Q: What does DFT-HSE06 give for a neutral O interstitial in V4CrCo in P4/mmm (24-atom cell, from the pure elements) (remark: doubtful: it includes the strain energy of another functional's geometry)?
A: The E<sub>form</sub> is -2.8 eV.

Task: estimate the optB86b-vdW result for neutral V<sub>W</sub> (site 2 of 2) in NbW<sub>2</sub>S<sub>3</sub>Se<sub>3</sub> in P3m1 (36-atom cell, from the pure elements) (remark: doubtful: it includes the strain energy of another functional's geometry).
Answer: E<sub>form</sub> 5.0 eV

Task: estimate the DFT-r2SCAN result for neutral V<sub>Co</sub> in shandite-type Co<sub>3</sub>Sn<sub>2</sub>Se<sub>2</sub> (28-atom cell, from the pure elements).
Answer: E<sub>form</sub> 0.0 eV

Task: estimate the SevenNet-l3i5 (machine-learned potential) result for neutral V<sub>Ir</sub> (site 1 of 5) in Ir<sub>5</sub>Co<sub>7</sub> in Pmm2 (48-atom cell, Ir-rich).
Answer: E<sub>form</sub> 1.6 eV

Q: What does DFT-PBEsol give for neutral F<sub>i</sub> in SnGe<sub>2</sub>Si<sub>9</sub> in Cm (36-atom cell, from the pure elements)?
A: The E<sub>form</sub> is -1.8 eV.

Task: estimate the DFT-PBEsol result for neutral Sc<sub>Y</sub> (site 1 of 2) in Y<sub>3</sub>Sc<sub>2</sub>InN<sub>6</sub> in P2/m (24-atom cell, from the pure elements).
Answer: E<sub>form</sub> -0.4 eV

Task: estimate the DFT-r2SCAN result for neutral Cu<sub>Si</sub> (3-fold site) in Ca<sub>2</sub>LaCu<sub>4</sub>Si<sub>4</sub> in Immm (33-atom cell, from the pure elements).
Answer: E<sub>form</sub> 1.4 eV

Q: What does DFT-r2SCAN give for neutral Zn<sub>Ge</sub> in Ag<sub>2</sub>ZnGeTe<sub>4</sub> in I-42m (32-atom cell, from the pure elements)?
A: The E<sub>form</sub> is -0.4 eV.

Task: estimate the DFT-HSE06 result for neutral Zn<sub>Hf</sub> in Hf<sub>4</sub>CuZn in P4/mcc (24-atom cell, from the pure elements) (remark: doubtful: it includes the strain energy of another functional's geometry).
Answer: E<sub>form</sub> 0.2 eV

Task: estimate the DFT-PBEsol result for neutral V<sub>Ni</sub> in MoNi<sub>3</sub> in P6<sub>3</sub>/mmc (24-atom cell, Ni-rich).
Answer: E<sub>form</sub> 1.9 eV

Q: What does DFT (LDA) give for neutral V<sub>Zn</sub> in Cd<sub>3</sub>ZnSeTe<sub>3</sub> in Pm (32-atom cell, from the pure elements) (remark: doubtful: it includes the strain energy of another functional's geometry)?
A: The E<sub>form</sub> is 2.4 eV.

Task: estimate the DFT-r2SCAN result for a neutral In vacancy (next to 4 N) in In4N2PAs in P3m1 (32-atom cell, from the pure elements).
Answer: E<sub>form</sub> 4.6 eV